Simulation summary

## TaNb5Mo6 [Immm], (001) surface, 6.8 Å film
DFT-PBEsol results
surface energy per unit area: 3.0 J/m²

## InAl3AsSb3 [Cm], (010) surface, 6.5 Å film
hybrid DFT (HSE06) results
surface energy per unit area: 0.6 J/m²

## RbVN$_{2}$ [I$\bar{4}$2d]
DFT-PBEsol results
cell volume per atom: 17 Å³ per atom

## Nb$_{5}$Fe$_{4}$Si$_{4}$ [I4/m], Fe$_{Nb}^{0}$ (12-fold site), pure-element reservoirs, 26-atom supercell
TM results
remark: doubtful: it includes the strain energy of another functional's geometry
formation enthalpy: 1.8 eV

## BaCu$_{4}$P$_{2}$ [C2/m]
DFT-PBEsol results
near-Fermi-level density of states (DOS, window half-width ≈ 0.2 eV): 0.374 states/eV per atom
polycrystalline shear modulus in the Voigt-Reuss-Hill approximation: 35.88 GPa
modulus of elasticity (Hill average): 93.60 GPa
VRH Poisson's ratio: 0.304
longitudinal wave speed c$_{L}$ in a polycrystal: 4.444 km/s
transverse sound velocity v$_{t}$ of the polycrystalline aggregate: 2.357 km/s

## BaZnSn [P63/mmc], (11-20) surface, 4.6 Å film
DFT-PBEsol results
valence band maximum below the vacuum level: 3.1 eV

## Pt$_{3}$Al [Pm$\bar{3}$m], Mn$_{Pt}$, on 1 of 24 sublattice sites
optPBE-vdW results
near-Fermi-level density of states (DOS, window half-width ≈ 0.4 eV): 0.552 states/eV per atom
degree of spin polarisation around E$_{F}$: 9.79 %
net μ$_{spin}$ per cell: 4.126 μB
largest on-site spin moment: 3.505 μB

## Si$_{6}$C [R3m], S$_{C}$ (site 1 of 2), on 1 of 8 sublattice sites
DFT (r2SCAN) results
substitutional energy: -2.5 eV

## Y3Co7Si2 [C2/m]
r²SCAN+rVV10 results
near-Fermi-level density of states (DOS, window half-width ≈ 0.4 eV): 0.697 states/eV per atom
degree of spin polarisation around E$_{F}$: -30.39 %
largest on-site spin moment: 1.769 μB

## 6R-CaSi2 [R-3m]
DFT-PBEsol results
near-Fermi-level density of states (DOS, window half-width ≈ 0.4 eV): 0.196 states/eV per atom

## LaCu$_{3}$O$_{4}$ [Pm$\bar{3}$n], Fe$_{Cu}$, on 1 of 12 sublattice sites
DFT-PBEsol results
near-Fermi-level density of states (DOS, window half-width ≈ 0.4 eV): 0.432 states/eV per atom
degree of spin polarisation around E$_{F}$: -4.74 %
net μ$_{spin}$ per cell: 1.895 μB
largest on-site spin moment: 2.167 μB

## Mg6ZnAl [P-6m2], Sn substituting for Al, 1 in 6
optPBE-vdW results
near-Fermi-level density of states (DOS, window half-width ≈ 0.4 eV): 0.384 states/eV per atom

## Cd$_{5}$HgSe$_{4}$Te$_{2}$ [Cm]
hybrid DFT (HSE06) results
calculated width of the largest electronic gap close to E$_{F}$: 0.945 eV
calculated E$_{LUMO}$ − E$_{HOMO}$: 0.945 eV

## Nb$_{2}$W$_{2}$Ge$_{3}$Si$_{5}$ [Pmm2], As$_{Ge}$ (site 2 of 3), on 1 of 6 sublattice sites
rSCAN results
near-Fermi-level density of states (DOS, window half-width ≈ 0.4 eV): 0.260 states/eV per atom

## Sc$_{5}$SiTe$_{4}$ [I4/m]
DFT (r2SCAN) results
near-Fermi-level density of states (DOS, window half-width ≈ 0.2 eV): 0.593 states/eV per atom

## TiMo$_{3}$Al$_{12}$ [Cm], W$_{Mo}$ (site 1 of 3), on 1 of 6 sublattice sites
HISS+SOC results
remark: doubtful: the average over energy may be far from the value at the Fermi level itself, and can even change the other way
near-Fermi-level density of states (DOS, window half-width ≈ 0.4 eV): 0.275 states/eV per atom

## (001) Ir$_{5}$Al$_{6}$ surface [Immm], 6.3 Å slab
SevenNet-0 (machine-learned potential) results
surface energy per unit area: 1.8 J/m²

## (010) RaMg$_{2}$S$_{3}$ surface [Immm], 7.8 Å slab
DFT (r2SCAN) results
surface energy per unit area: 0.5 J/m²

## Sc$_{4}$In$_{3}$N$_{7}$ [R3]
DFT-PBEsol results
elastic stiffness constant C$_{13}$: 102.7 GPa
elastic stiffness constant C$_{33}$: 384.0 GPa
elastic stiffness constant C$_{44}$: 108.9 GPa
VRH Poisson's ratio: 0.249

## CoTe [P4/nmm], Br$_{Te}$, on 1 of 16 sublattice sites
HSE12s results
remark: doubtful: the cells may be in different spin or electronic states, so their differences needn't come from the stated change
near-Fermi-level density of states (DOS, window half-width ≈ 0.4 eV): 0.480 states/eV per atom

## Ti$_{5}$As$_{2}$S [Pbam]
DFT (r2SCAN) results
lattice parameter a: 6.892 Å
cell length b: 10.12 Å
unit-cell edge length c: 3.585 Å
density: 5.595 g/cm^3
average nearest-neighbor distance ⟨d$_{NN}$⟩: 2.436 Å
shortest interatomic distance: 2.311 Å

## Ru3CoNiAl5 [P4mm], (110) surface, 6.3 Å film
BEEF-vdW results
near-Fermi-level density of states (DOS, window half-width ≈ 0.2 eV): 0.844 states/eV per atom

## Zr3CP [Cmcm], (100) surface, 6.9 Å film
vdW-DF3-opt2 results
calculated band gap E$_{g}$: 0.0 eV

## (11$\bar{2}$0) FeCN$_{2}$ surface [P6$_{3}$/mmc], 6.1 Å slab
hybrid DFT (HSE06) results
remark: not the ground state; doubtful
electron affinity χ: 3.7 eV